Calculated properties

Crystal  Symmetry  System  measured  Functional  Remark  Result
Zn2HfGeO6  R3, #146  -  -  PBEsol  -  hole conductivity effective mass (directional harmonic mean) 3.376 m₀
GeSi3  P3m1, #156  -  -  LAK  -  V/N 21 Å^3/atom
β-elemental tin  I41/amd, #141  -  highest zone-centre phonon 132.5 cm⁻¹ (β-Sn, Γ5 mode, neutron scattering)  GFN1-xTB (tight binding)  without LO-TO splitting  highest-frequency Γ mode without LO–TO splitting 209 cm-1
Mn2PtPd  Pmmm, #47  ε_[100] = +1.2%, uniaxial  -  PBE  -  total magnetic moment per atom 0.0 μB/atom